Computed values

Within DFT-r2SCAN, an O vacancy with added Cl near the interface of orthorhombic Hf0.5Zr0.5O2(100) on amorphous SiO2 (offset 0.3 Å from interface no. 1 toward the interior of the orthorhombic Hf0.5Zr0.5O2) (remark: one site in one model; a metastable level in HSE06; includes a wider rearrangement of the stack; the same calculation in HSE06 missed its lab check) is found to have a Fermi energy, from the orthorhombic Hf0.5Zr0.5O2 VBM, at which charge states +2 and +1 are equally stable of 0.15 eV, a Fermi energy, from the orthorhombic Hf0.5Zr0.5O2 VBM, at which charge states +1 and 0 are equally stable of 4.33 eV and a Fermi energy, from the orthorhombic Hf0.5Zr0.5O2 VBM, at which charge states 0 and -1 are equally stable of 3.09 eV.